hexagonal InGd₂ [P6₃/mmc] was studied in HISS, where its calculated band gap equals 0.0 eV.